DFT results

r²SCAN predicts that orthorhombic AlCoFe2 (space group Immm) has a density ρ of 6.92 g/cm^3, an E_compound − E_competing phases of 51 meV per atom, an E_coh of 4.65 eV/atom and a Fermi-level density of states of 0.57 per eV per atom.

r²SCAN gives orthorhombic Ge2N2O (space group Cmc21) a net spin moment of 0.00 μ_B/atom.

r²SCAN gives monoclinic BaLaMgO6Ru (space group Cm) a net spin moment of 0.00 μ_B/atom.

r²SCAN predicts that rhombohedral NaO12Ru2Sr7 (space group R32) has a G of 55 GPa and a Young's modulus E of 141 GPa.

r²SCAN gives Cu2MgSiS4 (space group Pmn21) a BTE-calculated LTC along the a axis at room temperature using r2SCAN of 5.33 W/(m K), a component of the lattice thermal conductivity tensor along b at room temperature (DFT-r2SCAN, BTE) of 4.15 W/(m K), a c-axis phonon thermal conductivity κph at room temperature (Boltzmann transport equation, r²SCAN meta-GGA) of 4.91 W/(m K), a r2SCAN BTE mean free path Λ50 at 50% thermal conductivity accumulation at room temperature of 134.9 nm, a mean κ_lat at room temperature with no phonon–isotope scattering (r2SCAN phonon BTE) of 4.82 W/(m K) and a four-phonon scattering fraction for heat-carrying modes at room temperature from the Boltzmann transport equation with r2SCAN of 12.0 %.

r²SCAN gives monoclinic O5TeZn2 (space group P21) a G of 55 GPa and a Young's modulus E of 141 GPa.

TASK gives orthorhombic As2Ba2Cd (space group Cmc21) a calculated min. direct gap minus Eg (TASK mGGA) of 0.00 eV.

r²SCAN predicts that hexagonal Lu5Pb3 (space group P63/mcm) has an atomic volume of 27.0 Å^3/atom.

r²SCAN gives tetragonal Er2O2Te (105) (space group I4/mmm) a surface energy of 0.86 J/m2.

phonons alone in r2SCAN, at 300 K gives hexagonal ordered Sc1.5In0.5N (space group P63/mmc) an electron mean free path λ at room temperature (r2SCAN, with any SOC correction) of 9.8 nm and an intrinsic (phonon-limited) resistivity ρe-ph at room temperature (r²SCAN plus SOC correction, if any) of 17.52 uOhm cm.

r²SCAN gives trigonal DyNb2O8Rb3 (space group P-3m1) (remark: 4f levels left out) a calculated band gap of 4.89 eV.

DD-RSH-CAM with spin-orbit coupling predicts that orthorhombic O5Sr2Y2 (space group Pbam) has a calculated bandgap difference (lowest direct − fundamental, DD-RSH-CAM) of 0.13 eV.

r²SCAN gives trigonal BGeLaO5 (space group P31) a density ρ of 5.15 g/cm^3, an E_compound − E_competing phases of -5 meV per atom and an E_coh of 6.30 eV/atom.

r2SCAN+rVV10 gives Pb4SnTe5 (space group R-3m) a net spin moment of 0.00 μ_B/atom.

r²SCAN gives L12 LaPd3 (space group Pm-3m) a G of 47 GPa and a Young's modulus E of 124 GPa.

r2SCAN+U predicts that monoclinic CuFNaO4S (space group C2/c) has a B0 of 58 GPa.